Simulation summary

Calculations on the reaction SiFCH3* → CH3* + SiF* on Si-terminated IrSi(011) (axes b < a < c) with RPBE//rev-vdW-DF2 (remark: not checked against measurements) yield a reaction energy (each species adsorbed separately) of -0.02 eV. With rev-vdW-DF2, we obtain for the dissociation of adsorbed CH$_2$ into adsorbed CH and H on the Al/Ni-terminated NiAl(110) surface (remark: not checked against measurements) a reaction energy (each species adsorbed separately) of -0.35 eV. With optB88-vdW//rev-vdW-DF2, we obtain for the reaction CH3NCH2* → CH2NCH2* + H* on Mo/N-terminated β-Mo2N(001) (remark: not checked against measurements; the program warned about an electronic state) a reaction energy (each species adsorbed separately) of -0.07 eV. Calculations on the reaction BCl2* → BCl* + Cl* (decomposition of an adsorbed fragment; the group's Cl moves to a surface Si atom that is two bonds from its site, and its B atom bonds to a surface Ge atom that is two bonds from its site) at the two atoms of one dimer (Si-BCl2 and Si-Cl) on otherwise clean Si$_{0.5}$Ge$_{0.5}$(001)-2×1 with its in-plane lattice constant fixed to that of Si (strain −2.0%) (A = 2.36 nm² per surface cell) with RPBE//r2SCAN+rVV10 (remark: not checked against measurements; one random arrangement of the alloy) yield a reaction energy (to the product, at the best site found) of 0.11 eV. With r2SCAN+rVV10, we obtain for the reaction [C2H3O2]* + Hf(MeCp)2Me(OMe) → Me* + [C2H3O2]Hf(MeCp)2(OMe)* (Hf(MeCp)2Me(OMe) = methoxo(methyl)bis(methylcyclopentadienyl)hafnium) at a full inhibitor layer of acetic acid (bound by AcOH → C2H3O2* + ½ H2; 6.7 per nm²), less one molecule per cell, on bare Cu(111) (1.48 nm² cell) (remark: not checked against measurements) a reaction energy (from the separated reactants to the adsorbed products) of -1.06 eV. With r2SCAN+rVV10//rev-vdW-DF2, we obtain for SiBr$_3$I_ads → SiBr$_2$I_ads + Br_ads on silicon-terminated TiSi$_2$(111) with the C54 structure (remark: not checked against measurements) a reaction energy (each species adsorbed separately) of -1.06 eV. With rev-vdW-DF2, we obtain for the reaction CH3C(C)C* → CH2C(C)C* + H* on Ru(10-15) (remark: not checked against measurements) a reaction energy (each species adsorbed separately) of -0.17 eV. With r2SCAN+rVV10//rev-vdW-DF2, we obtain for AlH$_3$Cl* + ScCl$_2$* -> AlH$_2$Cl* + ScHCl$_2$* on Al/Sc-terminated Al$_3$Sc (111) (remark: this method puts whole depositions too far uphill) a reaction energy (each species adsorbed separately) of -0.43 eV.